Calculations on a Mn substitutional on Zn in wurtzite zinc oxide (charge +1, spin 2, about Cs symmetry, nucleus: Mn with 4 O at 1.88 to 1.94 Å, part of the defect and with the most spin) with HSE06 (remark: transition-metal guests' couplings missed their lab check; the orbital term is left out, and may be large) yield an isotropic ⁵⁵Mn HFC a_iso of -124 MHz and a ⁵⁵Mn anisotropic hyperfine coupling b (A∥ = a + 2b) of 25.3 MHz.